Calculated properties

formula & space group & case & functional & remark & result & measured \\
\hline
rhombohedral MgHgTe$_2$(11$\bar{2}$0) slab & R3m & 6.9 Å film & PET-OMAD-S (machine-learned potential) & - & specific surface energy 0.27 J/m² & - \\
rhombohedral Sc$_2$O$_3$(0001) slab & R$\bar{3}$c & 9.4 Å film & DFT (PBE) & - & E$_{vac}$ − E$_{VBM}$ 8.01 eV & - \\
hexagonal Hf$_5$Si$_3$ & P6$_3$/mcm & neutral H$_{i}$ defect, 32-atom cell, Si-rich & PW91 & doubtful: it includes the strain energy of another functional's geometry & ΔE$_f$ -0.40 eV & - \\
rock-salt ScN & Fm$\bar{3}$m & neutral V$_{Sc}$ defect, 32-atom cell, N-rich & DFT (PBE) & - & ΔE$_f$ 5.30 eV & - \\
Pb2TiTaO6 & P4/mmm & neutral Ti interstitial, 30-atom cell, from the pure elements & revPBE & doubtful: it includes the strain energy of another functional's geometry & ΔE$_f$ 3.52 eV & - \\
BiSbSeTe2 & R3m & - & optB88-vdW & doubtful: the gap is so narrow that the bands may be inverted & harmonic mean of the directional hole effective masses 0.123 m₀ & - \\
trigonal ZrSn$_3$Se$_8$ & P$\bar{3}$m1 & P$_{Se}$ defect (next to 3 Sn), 1 in 24 & PBE+D3(BJ) & - & ΔE$_{sub}$ 1.42 eV & - \\
orthorhombic ZnGeN2 & Pna21 & (100) surface, 13.6 Å film & PBE0@PBE & - & calculated minimum direct band gap 3.142 eV & bulk ZnGeN2 (Pna21): band gap 3.3 eV (approximate value) \\
rutile MoO2 & P42/mnm & (001) surface, 6.7 Å film & DFT (r2SCAN) & - & vacuum work function 4.13 eV & MoO2 (P21/c): work function 5.9 eV (photoemission spectroscopy) \\
TiZrSnS6 & - & sheet & WC & - & E$_{vac}$ − E$_{VBM}$ 6.26 eV & - \\
monoclinic W$_2$Mo$_3$Si$_3$ & C2/c & Bi$_{Si}$ defect (next to 4 Mo, 2 Si and 4 W), 1 in 12 & DFT (PBEsol) & - & density of electronic states g(E) within roughly 0.4 eV on either side of the Fermi level 0.615 states/eV per atom & - \\
trigonal Na$_3$ClI$_2$ & P$\bar{3}$m1 & - & DFT (PBE) & - & a-axis lattice constant 4.425 angstrom; c 10.85 angstrom; density ρ 3.234 g/cc; average distance from each atom to its closest neighbor 3.095 angstrom; min. internuclear distance 2.978 angstrom & - \\
monoclinic SrCaZn$_4$P$_4$(010) slab & C2/m & 6.0 Å film & DFT (r2SCAN) & - & E$_{vac}$ − E$_{VBM}$ 4.20 eV & - \\
Pt & - & - & revPBE+SOC & - & density of electronic states g(E) within roughly 0.2 eV on either side of the Fermi level 1.625 states/eV per atom; average band velocity magnitude at E$_F$ 3.784 10⁵ m/s & - \\
trigonal SnGe$_3$ & P3m1 & P$_{Sn}$ defect (next to 1 Ge and 3 Sn), 16.7% P & DFT (PBEsol) & - & density of electronic states g(E) within roughly 0.4 eV on either side of the Fermi level 0.193 states/eV per atom & - \\
MoPt2-type VNi$_2$(001) slab & - & 15.0 Å film & revPBE & - & density of electronic states g(E) within roughly 0.2 eV on either side of the Fermi level 1.099 states/eV per atom & - \\